LC-ωPBE-D3(BJ)/SMD//B3LYP-D4 predicts that Si-Si bond oxidation in an aqueous medium with HO<sub>2</sub>⁻ as the oxidant (silicon represented by a SiF<sub>3</sub>-SiH(SiH<sub>3</sub>)<sub>2</sub> cluster) (explicit solvation by 3 extra waters, 1 molar etchant, oxidation in more than one elementary step) (remark: this method missed its lab check; the change with temperature is unreliable; another path, with a much lower barrier, may be taken instead) has a common logarithm of the transition-state theory (TST) rate per bond per second in 1 molar etchant at 80 °C of 3.4.

HSE06 ΔSCF on r2SCAN+rVV10 geometries gives a surface O atom (bonded to H and Hf, and to Hf of the adsorbate; donating an H bond to N; 0.1 Å above the adsorbate-free surface's top heavy atom) beside intact adsorbed Hf(NEt2)4 on (-111)-oriented monoclinic HfO<sub>2</sub> after surface hydroxylation (2.3 × 10¹⁴ terminal and 2.3 × 10¹⁴ bridging OH groups/cm²) (surface coverage 0.57 nm⁻²) (remark: its lab check passed, but had no case like this; at best metastable, as a reacted form is lower) an O 1s BE (vs. E<sub>vac</sub> of the adsorbate-free surface, one-point calibration to experiment) of 535.70 eV and an O 1s core-level shift with respect to the substrate line of 0.51 eV.

HISS predicts that an N vacancy near the interface of Si3N4 on the polar faces of GaN (5.1 Å into the amorphous Si3N4 from interface 1, the Ga face, (0001), of GaN against Si3N4) (remark: one site in one model; a metastable level in HSE06; includes a wider rearrangement of the stack; the carrier is trapped on other atoms nearby; its rebonding leaves an atom further out short of a bond; the same calculation in HSE06 missed its lab check) has an ε(+3/+2) − E<sub>VBM</sub>, GaN of 1.38 eV.

DFT-r2SCAN gives an O atom (bonded to 4 In at 2.15 to 2.23 Å) in indium gallium oxide (amorphous, 3 In per 1 Ga) (undefected host, quenched structure no. 7) (remark: such values missed their lab check; a learned potential made the glass) a C_Q(¹⁷O) of -2.18 MHz and a η<sub>Q</sub> of 0.74.

DFT-r2SCAN predicts that N substituting for As at the Ga core of the full 60° dislocation in GaAs in F-43m (Burgers vector 1/2⟨110⟩, line along ⟨110⟩, glide plane (111), core structure: glide set, with a 5/7 ring and a single period, one defect per 16.0 Å of line) has a nearest-neighbor distance of N at the dislocation core, charge state 0 of 1.99 angstrom, a Löwdin Q(N), core site, charge state 0 of -0.74 e, a lowest-energy site to core center distance (q = 0) of 3.3 angstrom and a percentage excess in Voronoi volume, in the pristine core, at its preferred site in charge state 0 of -5.9 %.

ωB97M-V//ωB97X-D3(BJ) predicts that the exchange reaction HfH<sub>3</sub>I(g) + BH<sub>3</sub>(g) → HfH<sub>4</sub>(g) + BH<sub>2</sub>I(g) (remark: not checked against measurements) has a Δ<sub>r</sub>H(298 K) of 128.0 kJ/mol, a free enthalpy of reaction Δ<sub>r</sub>G at 100 °C and 1 bar of 128.5 kJ/mol, a free enthalpy of reaction Δ<sub>r</sub>G at 200 °C and 1 bar of 128.7 kJ/mol, a free enthalpy of reaction Δ<sub>r</sub>G at 300 °C and 1 bar of 128.9 kJ/mol and a free enthalpy of reaction Δ<sub>r</sub>G at 400 °C and 1 bar of 129.1 kJ/mol.

DFT-r2SCAN gives an O atom (bonded to 1 In, 1 Ga and 1 Zn; 3.17 Å from the defect) at an O vacancy holding one H (charge +1; as H on metal; the missing O was bonded to 2 In, 1 Ga and 1 Zn; nearest metals Ga at 1.6 Å, Zn at 2.1 Å, In at 2.4 Å, In at 2.5 Å and Ga at 3.2 Å) in a-InGaZnO (In:Ga:Zn = 4:1:1) (remark: not checked against measurements; a learned potential made the glass; without the cell's charged background, about 0.2 eV higher per unit of positive charge; with the core hole its sign may differ) a ΔE<sub>B</sub>(O 1s, initial state) with respect to the pristine-film O average of -0.22 eV and an O 1s binding energy shift without final-state effects, relative to the same atom in the absence of the defect of -0.07 eV.

r2SCAN+rVV10 on rev-vdW-DF2 geometries predicts that an ordered monolayer of the alcohol C18H38O (R-OH → RO* + ½ H2, R = octadecyl) on bare RuAl(110) (3.99 molecules per nm², 1 per cell) (remark: this kind of calculation missed its lab check; r2SCAN+rVV10's magnetism here may be an artefact; such changes were mostly too negative) has a work function change upon coating of -2.00 eV.

r2SCAN+rVV10 predicts that In-substituted perovskite BaTiO<sub>3</sub> (1 In_Ti + 1 H_i per 8 f.u.) (lowest-energy configuration found, zero stress, space group P1) (remark: not checked against measurements) has an O-projected weight of the valence band edge of 0.99, a fractional contribution of titanium to the conduction band edge of 0.90 and a fractional contribution of oxygen to the conduction band edge of 0.09.

binary-encounter-Bethe (BEB) theory on G0W0 levels//ωB97X-D3(BJ) gives gaseous WCl2(OH) (name: dichloro(hydroxo)tungsten) (remark: not checked against measurements) a total electron impact ionisation cross-section at 70 eV of 14.4 Å², a total electron impact ionisation cross-section at 100 eV of 13.9 Å², a total electron impact ionisation cross-section at 200 eV of 11.0 Å², a total electron impact ionisation cross-section at 500 eV of 6.42 Å² and a total electron impact ionisation cross-section at 1000 eV of 3.88 Å².

r2SCAN on HSE06 geometries gives a nearest-neighbor W<sub>Hf</sub>–Ga<sub>Hf</sub> pair in ZrHfO<sub>4</sub> in Pc (polar orthorhombic phase, Hf and Zr in alternate (001) planes, charge -1, spin 1, about C1 symmetry, nucleus: Zr with 7 O at 2.08 to 2.29 Å, 3.38 Å from the atom with the most spin) (remark: hardly checked against measurements for such a metal; the isotropic part is numerically unsure by about 3 MHz; the isotropic part lacks core polarization; in a test radical the isotropic part was over 25% off the all-electron value) a ⁹¹Zr isotropic hyperfine coupling constant of -5.45 MHz.

r2SCAN + T-matrix and Boltzmann transport gives Ti on Zn's site in ZnInGaO4 in R3m (ordered model, charge +2, no free-carrier scattering, 1e20 defects/cm³) (remark: this method missed its lab check on dopants that give free carriers; the defect's scattering is probably a little low; the real, disordered material conducts heat much less well) a lattice thermal conductivity along the c axis at 300 K of 15.5 W/(m K).

HSE06-D3(BJ)//r2SCAN+rVV10 gives the etch step XeF2(g) → 2 F (each on 1 In) + Xe (near the surface, with no covalent bond to it) (XeF2 breaking its Xe-F bond) on (110)-oriented InP with a clean surface (1.47 nm² slab cell) (remark: not checked against measurements) an adsorption energy of the unreacted molecule (negative = exothermic) of -0.64 eV and a ΔE from the separated reactants to the product of -3.69 eV.

DFT-r2SCAN predicts that interstitial O near the interface of orthorhombic Hf0.5Zr0.5O2(100) on amorphous Al2O3 (4.7 Å into the orthorhombic Hf0.5Zr0.5O2 from interface 2, bonded to 1 Hf + 2 Zr at charge 0, bonded to 2 Hf + 2 Zr at charge -2, Fermi level at the VBM of orthorhombic Hf0.5Zr0.5O2, against O2 molecules) (remark: one site in one model; the defect moves or rebonds away from this site; its depth differs with its charge; not checked against measurements) has a defect formation energy E<sub>f</sub> for q = -1 of 3.30 eV and a defect formation energy E<sub>f</sub> for q = -2 of 4.42 eV.

HSE06 on r2SCAN geometries gives an In atom (bonded to 5 O; 3.95 Å from the defect) at an O vacancy (charge 0; the missing O was bonded to 2 In and 1 Ga; nearest metals In at 1.7 Å, Ga at 1.8 Å, In at 2.6 Å, Zn at 3.7 Å and Ga at 3.8 Å) in amorphous In-Ga-Zn oxide (In:Ga:Zn = 10:1:1) (remark: such values missed their lab check, which had only other elements; a learned potential made the glass) a C_Q(¹¹⁵In) of -199 MHz.

harmonic transition-state theory on r2SCAN+rVV10//rev-vdW-DF2 gives the decomposition of surface-bound SiHOCH<sub>3</sub> to surface-bound SiOCH<sub>3</sub> and H on Si-terminated ZrSi<sub>2</sub>(021) (c < a < b) (remark: the same calculation in rev-vdW-DF2 missed its lab check on barriers; the barrier may be too low, as DFT didn't follow the whole path) a log10(k<sub>1</sub>/s⁻¹), forward step, T = 200 °C of 11.8, a log10(k<sub>1</sub>/s⁻¹), forward step, T = 300 °C of 12.2, a log10(k<sub>1</sub>/s⁻¹), forward step, T = 400 °C of 12.5 and a log₁₀(k_−1/s⁻¹), reverse step, per site with θ = 1 for each reacting adsorbate, T = 300 °C of 4.8.

DFT-r2SCAN gives a Ga atom (bonded to 4 O; 3.11 Å from the defect) at an O vacancy (charge +2; the missing O was bonded to 1 In, 1 Ga and 1 Zn; nearest metals Ga at 2.1 Å, Zn at 2.1 Å, In at 2.2 Å, Ga at 3.1 Å and Ga at 3.3 Å) in a-InGaZnO (In:Ga:Zn = 3:2:1) (remark: not checked against measurements; a learned potential made the glass; without the cell's charged background, about 0.2 eV higher per unit of positive charge; with the core hole its sign may differ) a ΔE<sub>B</sub>(Ga 1s, initial state) with respect to the pristine-film Ga average of 0.38 eV and a Ga 1s binding energy shift without final-state effects, relative to the same atom in the absence of the defect of 0.10 eV.

HSE06 on r2SCAN geometries predicts that bulk AlSb (F-43m) in which 3.12% of the antimony sites are occupied by oxygen (impurity density 5.4×10²⁰ cm⁻³) (periodic neutral doping, host r2SCAN-rVV10 lattice, site symmetry 3m, without spin-orbit coupling) (remark: not checked against measurements; other states lie between the host-like edges) has a theoretical E<sub>g</sub>(doped) − E<sub>g</sub>(undoped), taken between host-like band edges of 0.060 eV and a theoretical E<sub>LUMO</sub> − E<sub>HOMO</sub> of the doped cell over the sampled k-points of 0.325 eV.

HSE06 on r2SCAN geometries gives SiGe (F-43m) with Se on 1.56% of the Si sites (3.7×10²⁰ cm⁻³) (ordered alloy, periodic array of neutral dopants, at the undoped r2SCAN lattice, site symmetry -43m, no spin-orbit coupling) (remark: not checked against measurements; its carriers are neither clearly free nor bound) a dopant-induced VB edge shift (host-core reference) of -0.044 eV, a VBM spectral weight of 98 % and a fraction of the valence band edge state on selenium of 0.8 %.

rev-vdW-DF2 gives the bond scission of adsorbed CHC(O)CC(O)O that gives CHC(O)CCO* and O* on iridium (100) (remark: not checked against measurements) a reaction energy with each species adsorbed separately of 0.36 eV.

HISS predicts that an O-site vacancy near the SiO<sub>2</sub> (nitrided)/SiC (4H, polar faces) interface (5.6 Å into the amorphous SiO2 from interface 1, the Si face, (0001), of 4H-SiC against nitrided SiO2, total charge 0, reaction: Si-Si + H2O → Si-OH + H-Si) (remark: one path at one site in one model; may include a change elsewhere in the stack; not checked against measurements) has a ΔE‡ (forward) of 1.17 eV, a reverse barrier of 3.66 eV and an energy difference between final and initial states, E<sub>f</sub> − E<sub>i</sub> of -2.49 eV.

RPBE-D3(0) on r2SCAN+rVV10 geometries predicts that one F atom on freestanding graphene with a single-ring hole passivated by 6 H atoms, one on each rim atom (remark: barely checked against measurements) has a deepest-site energy referenced to an adatom on the defect-free sheet of -1.17 eV.

PBE0-D3(BJ)//ωB97X-D3(BJ) predicts that the product-side complex on the gas-phase ligand-exchange pathway from WH<sub>3</sub>F<sub>3</sub> + BH<sub>3</sub> to WH<sub>4</sub>F<sub>2</sub> + BH<sub>2</sub>F (multiplicity = 1) (remark: not checked against measurements) has an enthalpy relative to the separated reactants at 298 K of -119.7 kJ/mol.

r2SCAN molecular dynamics gives one impact of a neutral 75 eV Ar atom on bare W(110) (incident along the normal, aimed at a point 0.1 Å from the middle of the widest gap between the top atoms, on a line that passes 1.57 Å from W at the top and 1.73 Å from W at the top, slab at 0 K) (remark: one trajectory, not a mean) an Ar projectile depth at deepest penetration (from the topmost host atom, positive downward) of 1.79 angstrom, a shortest distance reached between the projectile and any tungsten atom of 1.32 angstrom and a maximum W recoil energy in the slab of 26.19 eV.